Computed values

| Formula | Case | Method | Remark | Result |
|---|---|---|---|---|
| OH* + * → H* + O* on Ru(10-11), with * a surface site | - | optB88-vdW//rev-vdW-DF2 | the same calculation in rev-vdW-DF2 missed its lab check | activation barrier from the adsorbed reactant 0.77 eV |
| amorphous InGaZnO4 of low density (5.24 g/cm³) | Ga atom (neighbours O at 1.85, 1.88, 2.02 and 2.09 Å; H at 1.68 Å; nearest metal Zn at 3.13 Å; 1.68 Å from the defect) at an O vacancy holding one H (charge -1; as H on metal; the missing O was bonded to 1 In, 1 Ga and 1 Zn; nearest metals Zn at 1.5 Å, Ga at 1.9 Å, In at 2.2 Å, Zn at 2.7 Å and In at 3.1 Å) | LAK ΔSCF on r2SCAN geometries | not checked against measurements; a learned potential made the glass; metals trap two of the electrons, and in HSE06 such forms are almost never as stable as charge +1; without the cell's charged background, about 0.2 eV higher per unit of positive charge | core-level Ga 2p binding-energy shift (relative to its element's mean in the defect-free film) -0.08 eV |
| gaseous (dimethylamino)trimethylsilane (SiMe3(NMe2)) | C atom (bonded to 3 H and N; one of 2 alike), in the isolated-molecule limit | HSE06 ΔSCF on r2SCAN+rVV10 geometries | - | core-level C 1s binding energy (from the vacuum level, calibrated to one measured line) 291.17 eV; core-level C 1s binding-energy shift (relative to C bonded to 4 H in gaseous CH4) 0.33 eV |
| Cu adatom at a close-packed step on Cu(100) with Sn at alternate step-edge sites | - | transition-state theory on RPBE with r2SCAN+rVV10's prefactor | the same calculation in r2SCAN+rVV10 missed its lab check on barriers; the adatom is metastable, as it's lower once it enters or rearranges the surface; the added element's arrangement is assumed | rate per path of hopping on the terrace (25 °C) 8700 s⁻¹; rate per path of hopping on the terrace (100 °C) 470000 s⁻¹; rate per path of hopping on the terrace (250 °C) 4.4e+07 s⁻¹; rate per path of hopping on the terrace (400 °C) 5.5e+08 s⁻¹ |
| surface step MoI4* + SiCl3* → MoI3* + SiCl3I* on the silicon-terminated (112) face of tetragonal MoSi2 | - | optB88-vdW//rev-vdW-DF2 | this method puts whole depositions too far uphill | reaction energy (each species adsorbed separately) -0.20 eV |
| the aqueous cleavage of the Hf-O bond of Hf(OH)3-OSi(OH)3 (a cluster model of a silicate of Hf) by HF2⁻ | 3 further explicit waters, etchant at 1 mol/L, a path on which the metal first binds the new group | ωB97M-V/SMD//B3LYP-D4 | this method missed its lab check; includes the metal's uptake of water; the metal may hold too few waters; forms with a further bridge, which can be much lower, were left out | Gibbs energy of the third intermediate relative to the separated reactants (with the bond whole and a new group other than water on the metal, 25 °C) -89.8 kJ/mol; Gibbs energy of the product complex relative to the separated reactants (25 °C) -99.9 kJ/mol |
| gaseous AsH2(OiPr) | name: isopropoxyarsine | B2GP-PLYP-D3(BJ)//ωB97X-D3(BJ) | not checked against measurements; the ion is at best metastable | adiabatic ionization energy 8.82 eV; adiabatic electron affinity -0.35 eV; anion vertical detachment energy 0.94 eV |
| Lu replacing Ga at the 180° (10-10) DW in wurtzite-phase GaN | IDB*-type inversion domain wall (zigzag), defect in the 0 charge state, areal defect density 1/99 Å⁻² | r2SCAN on r2SCAN+rVV10 geometries | not checked against measurements | binding energy to the wall (positive if they attract) 0.086 eV; size of its energy difference between the two domains 0.000 eV |
| 4H-SiC(0001) with single-bilayer steps and hydrogen passivation everywhere but the reaction site | reaction PH3(g) → PH2* + H* (dissociative adsorption; PH2 goes to the Si atom and H to the C atom) at an atom of a step's edge and the lower terrace's nearest (bare C and bare Si), 2.62 nm² surface cell | HSE06-D3(BJ)//r2SCAN+rVV10 | not checked against measurements | adsorption energy before reaction (negative if bound) -1.82 eV; reaction energy (from the separated reactants to the product) -3.97 eV |
| CF2 on hydroxylated bixbyite Y2O3(111) with 3.1 bridging OH per nm² | 0.52 intact molecules per nm² | ωB97M-V//r2SCAN+rVV10 | not checked against measurements; at best metastable, as a reacted form is lower in r2SCAN+rVV10 | adsorption energy (negative if bound) -2.28 eV |
| amorphous Al2O3 with 7.2 OH/nm² | reaction AsH3 → AsH2* + H*, in-plane cell area 1.11 nm², pressure of the gas 10 Pa | transition-state theory on ωB97M-V//r2SCAN+rVV10 | r2SCAN+rVV10 missed its lab check on sticking probabilities; one patch of a glass that a learned potential made; the product can fall back, so it assumes a further step that takes 1 s; the slab has a lower form; with estimated vibrations | log10 of the net rate per site in s⁻¹, ignoring competing reactions (150 °C) -29.0; log10 of the net rate per site in s⁻¹, ignoring competing reactions (250 °C) -25.6; log10 of the net rate per site in s⁻¹, ignoring competing reactions (350 °C) -23.2; log10 of the net rate per site in s⁻¹, ignoring competing reactions (450 °C) -21.5 |
| single H trapped at an O vacancy in amorphous In–Ga–O with an In:Ga cation ratio of 2:1 | H attached to both Ga (1.73 Å) and In (1.82 Å), 2.34 Å from the closest O, charge state q = -1 | r²SCAN | a learned potential made the glass; this method's wavenumbers just missed their lab check | highest harmonic wavenumber of H 1833 cm-1; Bader charge of H -0.46 e |